Simulation summary

[r2SCAN meta-GGA] a-In-Ga-O (cation ratio In:Ga = 1:5), O atom (bonded to 1 In and 2 Ga; 3.12 Å from the defect) (the lower in shift of 2 such) at interstitial H (charge -1; as a hydroxyl; nearest metals Ga at 2.4 Å, In at 2.6 Å, Ga at 2.7 Å, Ga at 2.9 Å and Ga at 2.9 Å) (remark: not checked against measurements; a learned potential made the glass; metals trap two of the electrons, and in HSE06 such forms are almost never as stable as charge +1; without the cell's charged background, about 0.2 eV higher per unit of positive charge; with the core hole its sign may differ): initial-state ΔBE(O 1s) vs. the O mean in the defect-free film = -0.38 eV, O 1s BE shift (initial state only, same atom, defective minus pristine) = -0.06 eV
[r2SCAN meta-GGA] amorphous InGaZnO4 of low density (5.53 g/cm³), O atom (neighbours Zn at 1.94 Å (which has 4 O), Zn at 2.13 Å (4 O), In at 2.14 Å (6 O), In at 2.22 Å (3 O); 2.91 Å from the defect) at an O vacancy with one H 2.6 Å away (charge -1; as H on metal; the missing O was bonded to 2 In and 1 Zn; the metals nearest to the vacant site are In at 1.5 Å, In at 1.9 Å, Zn at 3.3 Å, Zn at 3.4 Å and Zn at 3.5 Å) (remark: not checked against measurements; a learned potential made the glass; the structure isn't a minimum in HSE06; metals trap two of the electrons, and in HSE06 such forms are almost never as stable as charge +1; without the cell's charged background, about 0.2 eV higher per unit of positive charge; with the core hole its sign may differ): initial-state ΔBE(O 1s) vs. the O mean in the defect-free film = 0.36 eV, O 1s BE shift (initial state only, same atom, defective minus pristine) = 0.78 eV
[r2SCAN meta-GGA] a-In-Zn-O (cation ratio In:Zn = 5:1), O atom (bonded to 3 In; 3.13 Å from the defect) at an O vacancy holding one H (charge -1; as H on metal; the missing O was bonded to 3 In; nearest metals In at 1.9 Å, In at 2.0 Å, In at 3.4 Å, In at 3.5 Å and Zn at 3.5 Å) (remark: not checked against measurements; a learned potential made the glass; it may ionize in a larger cell; metals trap two of the electrons, and in HSE06 such forms are almost never as stable as charge +1; without the cell's charged background, about 0.2 eV higher per unit of positive charge; with the core hole its sign may differ): initial-state ΔBE(O 1s) vs. the O mean in the defect-free film = 0.00 eV, O 1s BE shift (initial state only, same atom, defective minus pristine) = -0.13 eV
[r2SCAN meta-GGA] a-Ga-Zn-O (cation ratio Ga:Zn = 5:1), O atom (bonded to 2 Ga and 1 Zn; 3.98 Å from the defect) at interstitial H (charge -1; as a hydroxyl; nearest metals Ga at 2.3 Å, Ga at 2.4 Å, Ga at 2.6 Å, Zn at 2.7 Å and Ga at 3.1 Å) (remark: not checked against measurements; a learned potential made the glass; metals trap two of the electrons; without the cell's charged background, about 0.2 eV higher per unit of positive charge; with the core hole its sign may differ): initial-state ΔBE(O 1s) vs. the O mean in the defect-free film = -0.29 eV, O 1s BE shift (initial state only, same atom, defective minus pristine) = -0.13 eV
[r2SCAN meta-GGA] a-InGaZnO (In:Ga:Zn = 2:1:3), O atom (bonded to 1 In and 2 Ga; 3.84 Å from the defect) at an O vacancy (charge 0; the missing O was bonded to 3 In and 1 Zn; nearest metals In at 2.2 Å, In at 2.3 Å, Zn at 2.4 Å, Zn at 3.2 Å and Zn at 3.2 Å) (remark: not checked against measurements; a learned potential made the glass; it may ionize in a larger cell; includes a lasting rearrangement of the glass; with the core hole its sign may differ): initial-state ΔBE(O 1s) vs. the O mean in the defect-free film = 0.25 eV, O 1s BE shift (initial state only, same atom, defective minus pristine) = 0.15 eV
[r2SCAN meta-GGA] a-Ga-Zn-O (cation ratio Ga:Zn = 2:1), O atom (bonded to 1 Ga and 2 Zn; to 1 Ga and 3 Zn without the defect; 3.77 Å from the defect) at interstitial H (charge -1; as a hydroxyl; nearest metals Ga at 2.5 Å, Ga at 2.7 Å, Ga at 3.1 Å, Ga at 3.3 Å and Ga at 3.3 Å) (remark: not checked against measurements; a learned potential made the glass; metals trap two of the electrons; includes a lasting rearrangement of the glass; without the cell's charged background, about 0.2 eV higher per unit of positive charge; with the core hole its sign may differ): initial-state ΔBE(O 1s) vs. the O mean in the defect-free film = -0.53 eV, O 1s BE shift (initial state only, same atom, defective minus pristine) = -0.38 eV
[r2SCAN meta-GGA] amorphous In-Ga-Zn oxide (In:Ga:Zn = 1:1:2), O atom (bonded to 1 In, 1 Ga and 2 Zn; 3.34 Å from the defect) at an O vacancy with one H 4.8 Å away (charge -1; as H on metal; the missing O was bonded to 1 In and 2 Zn; the metals nearest to the vacant site are In at 1.4 Å, Zn at 2.0 Å, Zn at 2.5 Å, Zn at 3.1 Å and Zn at 3.3 Å) (remark: not checked against measurements; a learned potential made the glass; metals trap two of the electrons, and in HSE06 such forms are almost never as stable as charge +1; without the cell's charged background, about 0.2 eV higher per unit of positive charge; with the core hole its sign may differ): initial-state ΔBE(O 1s) vs. the O mean in the defect-free film = 0.04 eV, O 1s BE shift (initial state only, same atom, defective minus pristine) = -0.19 eV
[r2SCAN meta-GGA] amorphous In-Ga-Zn oxide (In:Ga:Zn = 1:4:1), O atom (bonded to 1 Ga and 3 Zn; to 1 Ga and 2 Zn without the defect; 2.63 Å from the defect) at an O vacancy holding one H (charge -1; as H on metal; the missing O was bonded to 1 In, 1 Ga and 1 Zn; nearest metals Zn at 2.2 Å, Ga at 2.2 Å, In at 2.5 Å, Ga at 2.8 Å and Zn at 3.1 Å) (remark: not checked against measurements; a learned potential made the glass; it may ionize in a larger cell; metals trap two of the electrons, and in HSE06 such forms are almost never as stable as charge +1; without the cell's charged background, about 0.2 eV higher per unit of positive charge; with the core hole its sign may differ): initial-state ΔBE(O 1s) vs. the O mean in the defect-free film = 0.30 eV, O 1s BE shift (initial state only, same atom, defective minus pristine) = 0.37 eV
[r2SCAN meta-GGA] a-InGaZnO (In:Ga:Zn = 3:2:1), O atom (bonded to 3 In and 1 Ga; 3.30 Å from the defect) at an O vacancy with two H 2.1 and 4.1 Å away (charge +2; as one H on metal and a hydroxyl; the missing O was bonded to 1 In and 2 Ga; the metals nearest to the vacant site are Ga at 2.4 Å, In at 2.5 Å, Ga at 2.6 Å, In at 3.2 Å and In at 3.3 Å) (remark: not checked against measurements; a learned potential made the glass; without the cell's charged background, about 0.2 eV higher per unit of positive charge; with the core hole its sign may differ): initial-state ΔBE(O 1s) vs. the O mean in the defect-free film = 0.85 eV, O 1s BE shift (initial state only, same atom, defective minus pristine) = 0.27 eV
[r2SCAN meta-GGA] a-In-Zn-O (cation ratio In:Zn = 1:5), O atom (bonded to 4 Zn; 3.27 Å from the defect) at interstitial H (charge -1; as H on metal; nearest metals Zn at 1.7 Å, Zn at 1.8 Å, Zn at 2.2 Å, Zn at 2.7 Å and Zn at 2.7 Å) (remark: not checked against measurements; a learned potential made the glass; usually not the lowest form at this charge; without the cell's charged background, about 0.2 eV higher per unit of positive charge; with the core hole its sign may differ): initial-state ΔBE(O 1s) vs. the O mean in the defect-free film = -0.11 eV, O 1s BE shift (initial state only, same atom, defective minus pristine) = -0.04 eV
[r2SCAN meta-GGA] amorphous Ga₂O₃, O atom (bonded to 3 Ga; 4.00 Å from the defect) at an O vacancy holding one H (charge -1; as H on metal; the missing O was bonded to 3 Ga; nearest metals Ga at 1.4 Å, Ga at 1.7 Å, Ga at 2.1 Å, Ga at 3.1 Å and Ga at 3.5 Å) (remark: not checked against measurements; a learned potential made the glass; metals trap two of the electrons; without the cell's charged background, about 0.2 eV higher per unit of positive charge; with the core hole its sign may differ): initial-state ΔBE(O 1s) vs. the O mean in the defect-free film = 0.20 eV, O 1s BE shift (initial state only, same atom, defective minus pristine) = -0.18 eV
[r2SCAN meta-GGA] a-InGaZnO (In:Ga:Zn = 5:1:6), O atom (bonded to 2 In and 1 Zn; 3.12 Å from the defect) at an O vacancy holding one H (charge -1; as H on metal; the missing O was bonded to 2 In and 1 Ga; nearest metals Ga at 1.6 Å, In at 1.7 Å, In at 2.4 Å, Zn at 3.3 Å and Zn at 3.7 Å) (remark: not checked against measurements; a learned potential made the glass; it may ionize in a larger cell; metals trap two of the electrons, and in HSE06 such forms are almost never as stable as charge +1; without the cell's charged background, about 0.2 eV higher per unit of positive charge; with the core hole its sign may differ): initial-state ΔBE(O 1s) vs. the O mean in the defect-free film = 0.06 eV, O 1s BE shift (initial state only, same atom, defective minus pristine) = -0.33 eV